CdNpTiO6 (space group P-31c)
functional: r2SCAN+U
site moments (Np): 1.05 μB
site moments (O): -0.05 μB

SrNpTiO6 (strontium neptunium titanium oxide) (space group P-31c, trigonal)
functional: r2SCAN+U
site moments (Np): 1.05 μB
site moments (O): -0.05 μB

Sc2Mn3Ir (space group P63/mmc)
functional: r²SCAN
site moments (Sc): -0.24 μB
site moments (Ir): 0.09 μB

Rb3La2PuSe6 (rubidium lanthanum plutonium selenide) (space group C2/m, monoclinic)
functional: r2SCAN+rVV10
site moments (Pu): 4.84 μB

Fr2KCrF6 (francium potassium chromium fluoride) (space group Fm-3m, cubic)
functional: r2SCAN+U
site moments (Cr): 2.42 μB

CoPd4Cu (space group P4/mmm)
functional: r²SCAN
site moments (Co): 2.28 μB

Pu2RuAg intermetallic (space group P4/mmm, tetragonal)
functional: r²SCAN
site moments (Pu): 4.98 μB
site moments (Ru): -0.62 μB
site moments (Ag): 0.09 μB

Na3MnAs2 (sodium manganese arsenide) (space group Ibam, orthorhombic)
functional: r²SCAN
site moments (Mn): 3.85 μB
site moments (As): -0.10 μB

Fe2Co3Ir4 intermetallic (space group C2/m, monoclinic)
functional: r²SCAN
site moments (Fe): 3.16 μB

Zr6WTe2 (zirconium tungsten telluride) (space group P-62m, hexagonal)
functional: r²SCAN
site moments (W): 0.19 μB

NaV2Cl6 (sodium vanadium chloride) (space group C2/m, monoclinic)
functional: r2SCAN+U
site moments (V): 2.15 μB

Zn2CrWO6 (zinc chromium tungsten oxide) (space group P21/c, monoclinic)
functional: r2SCAN+U
site moments (Cr): 2.49 μB
site moments (W): 0.47 μB